DFT results

Sr3GeSe (P3m1); PBE (remark: doubtful: the gap is so narrow that the bands may be inverted); electron band mass: 0.15 m0
trigonal W₄Se₇Te (P3m1), +3% biaxial strain in the (0001) plane; GFN1-xTB (tight binding) (remark: doubtful); electron band mass: 0.74 m0
monoclinic MoWS₂Se₂ (Pm), +3% biaxial strain in the (001) plane; PBE+D3(BJ); electron band mass: 0.43 m0
tetragonal ZrPb₂SiO₆ (P4mm); PBEsol; electron band mass: 0.25 m0